Formula  Functional  Electronic specific heat coefficient γ calculated with r2SCAN [mJ/(mol K²)]
rock-salt GaTe  r²SCAN with the coupling to phonons  3.01